compound, symmetry, system, method, electron effective mass m* [m₀]
GaAlO3, P21, +0.75% uniaxial strain along [100], GLLB-SC, 0.47
tetragonal Ba2ZrTiO6, P4/mmm, -1.5% equibiaxial strain in (001), PBE, 0.65